Computed values

Task: estimate the r2SCAN result for Ba6AgN [R-3].
Answer: enthalpy of formation -0.23 eV atom⁻¹

Task: estimate the r2SCAN result for CrPd2Pt5 [I4/mmm].
Answer: enthalpy of formation -0.20 eV atom⁻¹